hydrogen interstitial defect in a-In-Zn-O, In/Zn = 1/3 (N = 153 atoms, sample 2) was studied in HSE06 (relaxed in HSE06) (remark: a learned potential made the glass; not checked against measurements; the RPA puts such levels lower in energy), where its transition level below conduction band (+1/-1, between each charge's most stable site, counting only the hydride at -1) equals -1.21 eV and its transition level below conduction band (+1/-1, between each charge's most stable site) equals -0.94 eV.